Calculated properties

crystal	system	method	remark	result
(110) surface of silicon with every outermost atom terminated by a single hydrogen atom	etch step (*Si)(*SiH)2SiBr + H2O(g) → (*Si)(*SiH)SiBr(OH) + *SiH2 (H2O breaking the Si-Si chain bond), simulation cell of 1.25 nm²	transition-state theory on r²SCAN+rVV10	this method missed its lab check on barriers	log₁₀[r(1 Torr, 25 °C)/s⁻¹] for reaction from the gas phase (r per free site) -33.6; log₁₀[r(1 Torr, 250 °C)/s⁻¹] for reaction from the gas phase (r per free site) -18.2; log₁₀[r(1 Torr, 600 °C)/s⁻¹] for reaction from the gas phase (r per free site) -9.8; log₁₀[k(25 °C)/s⁻¹] for reaction from the adsorbed complex -28.0; log₁₀[k(250 °C)/s⁻¹] for reaction from the adsorbed complex -11.7
hydroxylated α-cristobalite SiO2(101) (single silanols, 4.9 OH/nm²)	reaction O-AlMeCl* + H → O-AlMe* + HCl (ligand's removal by a hydrogen atom; following O-H* + AlMe2Cl → O-AlMeCl* + CH4; the grafted Al is bonded to one O and one OH of the surface), in-plane supercell area of 1.63 nm²	transition-state theory on r²SCAN+rVV10	not checked against measurements	log10 of the pseudo-first-order rate constant (s⁻¹) for reaction of a free site with the gas at 1 Torr and 100 °C -8.7; log10 of the pseudo-first-order rate constant (s⁻¹) for reaction of a free site with the gas at 1 Torr and 200 °C -5.7; log10 of the pseudo-first-order rate constant (s⁻¹) for reaction of a free site with the gas at 1 Torr and 300 °C -3.7; log10 of the pseudo-first-order rate constant (s⁻¹) for reaction of a free site with the gas at 1 Torr and 400 °C -2.4
mono-H-terminated Ge(111), one H per top-layer Ge	etch step (*Ge)3GeBr + HCl(g) → (*Ge)2GeBrCl + *GeH (HCl breaking the Ge-Ge back bond), surface area of 1.25 nm² per cell	transition-state theory on HSE06-D3(BJ)//r²SCAN+rVV10 with a ωB97M-V cluster correction	r2SCAN+rVV10 missed its lab check on barriers	log10 of the rate of passing over the activation barrier in s⁻¹ per available site, gas reactant at 1 Torr, 25 °C -31.9; log10 of the rate of passing over the activation barrier in s⁻¹ per available site, gas reactant at 1 Torr, 250 °C -17.0; log10 of the rate of passing over the activation barrier in s⁻¹ per available site, gas reactant at 1 Torr, 600 °C -8.9; log10 of the rate coefficient in s⁻¹ for crossing the activation barrier from the adsorbed state, 25 °C -25.9; log10 of the rate coefficient in s⁻¹ for crossing the activation barrier from the adsorbed state, 250 °C -9.7